* CaCdO2 (R-3m): SevenNet-l3i5 (machine-learned potential) energy of formation -2.01 eV per atom
* Ga3Al3B2P8 (R3m): PBEsol+D3(BJ) (remark: doubtful) mean electron mass 0.30 electron masses